orthorhombic SnGeSi4 [Imm2, no. 44] by GFN1-xTB (tight binding) => shear modulus (Hill average) 34.10 GPa, Young's modulus (Hill average) 89.32 GPa, Poisson's ratio (Hill average) 0.310, Vickers hardness (empirical estimate) 5.149 GPa, longitudinal speed of sound in a polycrystal 5.926 km/s, transverse speed of sound in a polycrystal 3.111 km/s
tetragonal VMoN [P4/nmm, no. 129] by optB88-vdW => formation energy -0.8 eV/atom
tetragonal YInN2 [I4_1/amd, no. 141] by DFT-r2SCAN => mean electron effective mass 0.20 m_e
tetragonal Ba2ZnCu [P4/mmm, no. 123] by DFT-r2SCAN => density 5.199 g/cm³, mean distance to the nearest neighbour 3.458 Å, lattice constant a 4.024 Å, lattice constant c 7.962 Å, mean distance from the Zn site to its 8 nearest neighbours 3.501 Å
rhombohedral Nb2CSb [R-3m, no. 166] by DFT-r2SCAN => density 8.189 g/cm³, mean distance to the nearest neighbour 2.402 Å, lattice constant a 3.347 Å, lattice constant c 20.04 Å, mean distance from the Nb site to its 3 nearest neighbours 2.209 Å
tetragonal LuY4 [I4/m, no. 87] by DFT-r2SCAN => phonon-limited resistivity at 300 K 74 μΩ cm
tetragonal ScZrAuZn [P4mm, no. 99] by DFT-PBEsol => lowest optical phonon at the zone centre (negative if imaginary) 90.56 cm⁻¹
monoclinic InGa4Sb2P3 [Cm, no. 8] by DFT-HSE06 => hole mass (harmonic mean over directions) 0.154 m_e, energy of mixing from InGa4Sb5 and InGa4P5 in the Imm2 structure 45.32 meV/atom